Computed values

Compound, Space group, Case, Functional, Result, expt.
orthorhombic Bi2 Ga3 P1, Imm2, "(100) surface plane, 8.5 Å thin film", GGA-PBEsol, conduction band minimum below the vacuum level 3.9 eV, -
monoclinic Hf1 O4 Si1, C2, -, GGA-PBE, average nearest-neighbor distance around Hf (CN = 4) 1.943 angstrom, -
monoclinic Sc₃AlGa₂N₆ (scandium aluminum gallium nitride), C2/m, -, GGA-PBEsol, compression modulus 189 GPa, -
cubic RhAl₃ intermetallic, Pm3̄m, -, GGA-PBEsol, cell length a 3.843 angstrom, -
monoclinic Al1 As2 In2 P1, Cm, "(010) surface plane, 4.1 Å thin film", DFT-LDA, VBM depth below vacuum 5.5 eV, -
hexagonal Cu₆GaSn intermetallic, P6̄m2, "neutral Cu vacancy (site 2 of 2), 24-atom supercell", r2SCAN meta-GGA, average displacement of first-nearest-neighbor atoms away from the defect site -0.015 angstrom; maximum atomic displacement in the host lattice 0.142 angstrom, -
monoclinic Fe₂Ni₃ intermetallic, C2/m, "(100) surface plane, 7.2 Å thin film", GGA-PBE, work function Φ 4.5 eV, -
rock-salt YN, -, -, GGA-PBE, cell length a 4.905 angstrom; ρ 5.793 g/cc; mean nearest-neighbour (NN) spacing 2.452 angstrom; shortest nearest-neighbor distance 2.452 angstrom, "a = 4.894 Å (B1), density = 5.89 g/cm³ (X-ray density)"